Computed values

- H-terminated Si₀.₅Ge₀.₅(100)-(2×1) (one H per dimer atom), recoil ejection of Ge from the surface, θ = 0° kick along the outward normal to Ge, anchored by 3 Ge-Ge and 1 Ge-Si bonds, 2.66 Å below the highest atom, 1.22 nm² cell, 0 K: r²SCAN molecular dynamics (remark: not checked against measurements) outward kinetic energy left to the Ge once it has escaped (estimated after a recoil of 11.21 eV) 0.38 eV